First-principles data

- tetragonal P42/nmc ZrO₂ co-doped with Ga on 6.25% of cation sites and F on 3.12% of anion sites, 0 GPa, Zr₃₀Ga₂O₆₂F₂ quasirandom supercell, single configuration: r²SCAN+rVV10 (remark: not checked against measurements) mean electronic dielectric constant 4.95
- InGaZnO₄ in a low-density amorphous state at 5.24 g/cm³, O atom (bonded to 3 In; 3.89 Å from the defect) at interstitial H (charge -1; as a hydroxyl; nearest metals In at 2.6 Å, In at 2.6 Å, Ga at 2.7 Å, Ga at 2.8 Å and In at 2.8 Å): r²SCAN (remark: such values missed their lab check; a learned potential made the glass; metals trap two of the electrons, and in HSE06 such forms are almost never as stable as charge +1) C_Q(¹⁷O) 4.97 MHz, asymmetry parameter of the nuclear quadrupole interaction 0.21
- 1T-hafnium ditelluride, relaxed using the r2SCAN functional: LAK (remark: without dispersion, so weakly bound layers or chains may lie too far apart; its Fermi surface is small, so slight doping could change this greatly; it has a gap, or nearly one, in some functional, so may be no metal; the lattice has imaginary phonons at 295 K in one or more functionals) ballistic conductance per unit area across the (0001) plane 0.00609 ×10¹⁵ S/m², ballistic conductance per unit area across the (101̄0) plane 0.0170 ×10¹⁵ S/m², ballistic conductance per unit area across the (112̄0) plane 0.0170 ×10¹⁵ S/m², ballistic conductance per unit area across the (101̄1) plane 0.0156 ×10¹⁵ S/m²
- adsorbate-free Mo(110), etch step Cl2(g) → 2 Cl (each on 3 Mo) (Cl2 breaking its Cl-Cl bond), lateral cell area of 1.12 nm²: r²SCAN+rVV10 (remark: not checked against measurements; no saddle was found) activation energy from the initial state 0.00 eV
- gas-phase reaction Si(NMe2)2(OiPr)2 → Si(NMe2)(OiPr)2 + NMe2: a collision-limit estimate on CCSD(T)//PBE0-D3(BJ) (remark: not checked against measurements) upper-bound log10 k(p→∞) at 200 °C, with k in s⁻¹ -26.9, upper-bound log10 k(p→∞) at 300 °C, with k in s⁻¹ -18.6, upper-bound log10 k(p→∞) at 400 °C, with k in s⁻¹ -12.7
- an O vacancy near the interface of amorphous SiO2 on amorphous InGaZnO4 (model 2), 6.6 Å into the amorphous InGaZnO4 from interface 1, total charge 0, reaction: the O vacancy + H2 → 2 H on its cations: RPBE (remark: one path at one site in one model; not checked against measurements) forward activation energy 1.29 eV, reverse activation energy 1.56 eV, reaction energy (negative = exothermic) -0.27 eV
- a-Ga₂O₃, 14 non-hydroxyl O atoms (those within 4 Å of the defect) at interstitial H (charge -1; as a hydroxyl; nearest metals Ga at 2.2 Å, Ga at 2.7 Å, Ga at 3.0 Å, Ga at 3.2 Å and Ga at 3.3 Å): r²SCAN (remark: not checked against measurements; a learned potential made the glass; metals trap two of the electrons, and in HSE06 such forms are almost never as stable as charge +1; includes a lasting rearrangement of the glass; without the cell's charged background, about 0.2 eV higher per unit of positive charge) mean O 1s binding energy shift in the initial-state approximation, relative to the same atoms without the defect -0.22 eV
- gaseous Ge(NHMe)(NEtMe), name: (ethylmethylamido)(methylamido)germanium: B2GP-PLYP-D3(BJ)//ωB97X-D3(BJ) (remark: not checked against measurements; the ion is at best metastable) AEA -0.22 eV, anion VDE 0.31 eV